First-principles data

| Formula | Symmetry | System | Theory | Remark | ¹⁷⁷Hf Fermi contact hyperfine interaction [MHz] | Axial part (A∥ − A_iso)/2 of the ¹⁷⁷Hf hyperfine tensor [MHz] |
|---|---|---|---|---|---|---|
| HfO2 | Pca21 | Ti on Hf's site next to interstitial H, charge -2, spin 1/2, about C1 symmetry, nucleus: Hf with 7 O at 2.02 to 2.30 Å, 3.72 Å from the atom with the most spin | DD-PBE0 on HSE06 geometries | hardly checked against measurements for such a metal; the electron may be partly the host's own; the isotropic part lacks core polarization | 4.05 | 0.17 |